Calculated properties

1. Y₄SbTe₃ in Pm-3m: DFT-r2SCAN flat-surface absorptance averaged over the solar spectrum 52 %, negative of the ratio of the real to the imaginary part of the permittivity at 800 nm 1.03, reflectance (800 nm) 53 %, daylight transmittance at a film thickness of 10 nm 66 %, reflectance contrast between polarisations at 800 nm 0 points, principal plasma energy ratio ħω_p,mid/ħω_p,max 1
2. BaSb₈ in P4/mmm: r2SCAN+rVV10 flat-surface absorptance averaged over the solar spectrum 18 %, negative of the ratio of the real to the imaginary part of the permittivity at 633 nm 1.03, reflectance (633 nm) 80 %, daylight transmittance at a film thickness of 10 nm 22 %, reflectance contrast between polarisations at 633 nm 37 points, principal plasma energy ratio ħω_p,mid/ħω_p,max 1
3. ordered LuMg₀.₅Cd₁.₅ in Pmm2: r2SCAN+rVV10 flat-surface absorptance averaged over the solar spectrum 37 %, negative of the ratio of the real to the imaginary part of the permittivity at 633 nm 0.74, reflectance (633 nm) 59 %, daylight transmittance at a film thickness of 10 nm 40 %, reflectance contrast between polarisations at 633 nm 26 points
4. PdAsS in P2₁3: DFT-r2SCAN flat-surface absorptance averaged over the solar spectrum 50 %, negative of the ratio of the real to the imaginary part of the permittivity at 633 nm 0.00, reflectance (633 nm) 45 %
5. LuCuAl in P-62m: DFT-r2SCAN flat-surface absorptance averaged over the solar spectrum 40 %, negative of the ratio of the real to the imaginary part of the permittivity at 532 nm 0.05, reflectance (532 nm) 53 %, daylight transmittance at a film thickness of 10 nm 25 %
6. Hf₅CN₄ in R-3m: DFT-r2SCAN flat-surface absorptance averaged over the solar spectrum 17 %, negative of the ratio of the real to the imaginary part of the permittivity at 633 nm 6.60, reflectance (633 nm) 92 %, reflectance contrast between polarisations at 633 nm 4 points, principal plasma energy ratio ħω_p,mid/ħω_p,max 1
7. CaCu₄Sn₂ in I4/mcm: DFT-r2SCAN flat-surface absorptance averaged over the solar spectrum 43 %, negative of the ratio of the real to the imaginary part of the permittivity at 800 nm 0.00, reflectance (800 nm) 51 %, daylight transmittance at a film thickness of 10 nm 22 %, reflectance contrast between polarisations at 800 nm 12 points, principal plasma energy ratio ħω_p,mid/ħω_p,max 0.95
8. Sc2GeSi2 in Pmmn: DFT-r2SCAN flat-surface absorptance averaged over the solar spectrum 42 %, negative of the ratio of the real to the imaginary part of the permittivity at 633 nm 0.00, reflectance (633 nm) 51 %, daylight transmittance at a film thickness of 10 nm 24 %, reflectance contrast between polarisations at 633 nm 11 points, imaginary part of the interband dielectric function averaged over 800–2500 nm 36.5